DFT-PBEsol gives MgZnTe2 in P-4m2 (-4.5% biaxial strain in the (001) plane) an out-of-plane strain normal to (001) of 5.127 %.